Task: estimate the DFT (r2SCAN) result for an O atom (bonded to 3 In and 1 Zn; 2.98 Å from the defect) at interstitial H (charge +1; as a hydroxyl; nearest metals Zn at 2.6 Å, Zn at 2.6 Å, Zn at 2.7 Å, In at 2.9 Å and Ga at 3.1 Å) in melt-quenched amorphous InGaZnO4 (quench rate 270 K/ps) (remark: not checked against measurements; a learned potential made the glass; without the cell's charged background, about 0.2 eV higher per unit of positive charge; with the core hole its sign may differ).
Answer: initial-state contribution to the O 1s binding energy shift from the average over O atoms in the defect-free film 0.17 eV and initial-state O 1s core-level binding energy shift relative to the same atom in the defect-free structure -0.25 eV